Q: What does RPBE//rev-vdW-DF2 give for the reaction Ir(MeCp)(chd)* → Ir(chd)* + (MeCp)* on Ir(111) precovered with 7.4 O per nm² (1.61 nm² cell, chd: 1,3-cyclohexadiene) (remark: an adsorbed state may be short-lived; the path may rise further; only an estimate, as no saddle converged; the reactant is unbound in this method, so this means little)?
A: The activation barrier from the adsorbed reactant is 1.20 eV.

Q: What does RPBE//rev-vdW-DF2 give for the reaction Ni(CH<sub>2</sub>CHCH<sub>2</sub>)<sub>2</sub>* → Ni(CH<sub>2</sub>CHCH<sub>2</sub>)* + CH<sub>2</sub>CHCH<sub>2</sub>* on the Al/Ni termination of NiAl(110) precovered by H at 10.7 per nm² (slab area 0.94 × 10⁻¹⁴ cm² per cell) (remark: the layer rearranges into a higher form than its reference, and a lower one may exist; the reactant is unbound in this method, so this means little; the top lies below the separated reactants or products)?
A: The activation barrier from the adsorbed reactant is -0.06 eV.

Q: What does r²SCAN+rVV10//rev-vdW-DF2 give for the reaction Ti(CH3CH(CH2)O)(CH3CH(CH3)O)3* → Ti(CH3CH(CH3)O)3* + CH3CH(CH2)O* on Si/Ti-terminated Ti5Si3(0001) (remark: the same calculation in rev-vdW-DF2 missed its lab check; run without spin, with rev-vdW-DF2's change with spin added; the program warned about an electronic state; the barrier may be too low, as DFT didn't follow the whole path)?
A: The activation barrier from the adsorbed reactant is 0.31 eV.

Task: estimate the optB88-vdW//rev-vdW-DF2 result for the reaction cyclo[CH2CH2CHCHCH]* → CpH* + H* on Al-terminated Ni2Al3(10-11) (remark: the same calculation in rev-vdW-DF2 missed its lab check).
Answer: activation barrier from the adsorbed reactant 1.11 eV

Task: estimate the r²SCAN+rVV10//rev-vdW-DF2 result for Mo(NH<sub>3</sub>)(CO)<sub>5</sub>(ad) → Mo(NH<sub>2</sub>)(CO)<sub>5</sub>(ad) + H(ad) on β-Mo<sub>2</sub>N(001) (Mo/N-terminated) (remark: the same calculation in rev-vdW-DF2 missed its lab check; only an estimate, as no saddle converged).
Answer: activation barrier from the adsorbed reactant 2.44 eV

Task: estimate the RPBE//rev-vdW-DF2 result for breakdown of Rh(CH<sub>2</sub>CHCH)(CO)<sub>2</sub> already adsorbed on rhodium (100) into Rh(CO)<sub>2</sub>* and CH<sub>2</sub>CHCH*.
Answer: activation barrier from the adsorbed reactant 0.17 eV

Q: What does r²SCAN+rVV10//rev-vdW-DF2 give for *N2H4 → *NH2NH + *H on CO*-precovered Mo(110), 7.1 CO* nm⁻² (simulation cell of 1.12 nm² in the surface plane) (remark: the same calculation in rev-vdW-DF2 missed its lab check on clean surfaces' barriers)?
A: The activation barrier from the adsorbed reactant is 1.21 eV, the reverse activation barrier from the separately adsorbed products is 1.94 eV and the energy of the transition state less that on the clean surface, both relative to the gas is -0.06 eV.

Task: estimate the rev-vdW-DF2 result for the reaction Al(CH3CH(CH2)CH3)2F* → Al(CH3CH(CH2)CH3)F* + CH3CH(CH2)CH3* on Al-terminated D023-ZrAl3(110) (remark: this method missed its lab check).
Answer: activation barrier from the adsorbed reactant 0.02 eV and energy of the transition state relative to the gas-phase reactant -1.76 eV

Task: estimate the r²SCAN+rVV10//rev-vdW-DF2 result for Hf(HBr)NBr<sub>3</sub>(ads) → HfNBr<sub>3</sub>(ads) + HBr(ads) on mixed-terminated (Hf/N) HfN(100) (remark: the same calculation in rev-vdW-DF2 missed its lab check; freeing the products takes more than this barrier; only an estimate, as no saddle converged; a reactant or product has no intact minimum).
Answer: activation barrier from the adsorbed reactant 0.28 eV

Task: estimate the r²SCAN+rVV10//rev-vdW-DF2 result for the reaction PtF3* → PtF2* + F* on Pt(111) (remark: the same calculation in rev-vdW-DF2 missed its lab check).
Answer: activation barrier from the adsorbed reactant 0.87 eV

Q: What does optB88-vdW//rev-vdW-DF2 give for the reaction H2* → 2 H* on Al-terminated RuAl(100) precovered with 7.4 CH3 per nm² (1.07 nm² cell) (remark: the same calculation in rev-vdW-DF2 missed its lab check on clean surfaces' barriers; a stray imaginary mode, so a lower structure may lie near)?
A: The activation barrier from the adsorbed reactant is 1.05 eV.

Q: What does RPBE//rev-vdW-DF2 give for the dissociation of adsorbed HI into adsorbed H and I on the Si-terminated (112) surface of tetragonal WSi<sub>2</sub> at an initial oxygen coverage of 14.5 atoms/nm² (slab area 1.24 × 10⁻¹⁴ cm² per cell) (remark: the surface itself rearranges; the layer has a lower arrangement that the search missed; the barrier may be too high, as the path starts above the reactants' lowest state; the layer rearranges into a higher form than its reference, and a lower one may exist; may include a further rebuilding of the surface; the reactant is unbound in this method, so this means little)?
A: The activation barrier from the adsorbed reactant is 2.19 eV.

Q: What does RPBE//rev-vdW-DF2 give for the reaction iPr-amd* → CH3CH(CH3)NCCH3* + CH3CH(CH3)N* on Al/Cu-terminated η2-CuAl(001) (axes b < c < a) (iPr-amd: N,N'-diisopropylacetamidinate)?
A: The activation barrier from the adsorbed reactant is 1.43 eV.

Q: What does r²SCAN+rVV10//rev-vdW-DF2 give for the reaction SiCl4* → SiCl3* + Cl* on Si-terminated PtSi(011) (axes b < a < c) precovered with 10.1 Pt per nm² (1.58 nm² cell) (remark: the same calculation in rev-vdW-DF2 missed its lab check on clean surfaces' barriers)?
A: The activation barrier from the adsorbed reactant is 0.22 eV and the energy of the transition state relative to the gas-phase reactant is -0.59 eV.

Q: What does optB88-vdW//rev-vdW-DF2 give for the reaction CH3CH2OH* → CH2CH2OH* + H* on Ru(0001) precovered with 2.9 tmm per nm² (1.02 nm² cell, tmm: trimethylenemethane) (remark: the same calculation in rev-vdW-DF2 missed its lab check on clean surfaces' barriers)?
A: The activation barrier from the adsorbed reactant is 1.55 eV, the reverse activation barrier from the separately adsorbed products is 0.87 eV and the energy of the transition state relative to the gas-phase reactant is 1.14 eV.

Task: estimate the r²SCAN+rVV10//rev-vdW-DF2 result for the elementary reaction cyclo[CH(SiCl<sub>3</sub>)CHCHCHCH]_ads → cyclo[CH(SiCl<sub>2</sub>)CHCHCHCH]_ads + Cl_ads over Mo/Si-terminated tetragonal-phase MoSi<sub>2</sub>(110) (remark: the same calculation in rev-vdW-DF2 missed its lab check; the barrier may be far too high, as the path may not begin at the reactant's lowest pose; DFT didn't follow the whole path; the saddle is mainly another motion than the bond's breaking).
Answer: activation barrier from the adsorbed reactant 0.65 eV and energy of the transition state relative to the gas-phase reactant -1.28 eV